Simulation summary

| Compound | Space group | Case | Theory | Longest Al bond length in the first coordination shell [Å] | Strain perpendicular to the (100) plane [%] |
|---|---|---|---|---|---|
| Sc2GaAl3N6 | Cm | -2% biaxial strain in the (100) plane | PBE | 2.176 | 0.876 |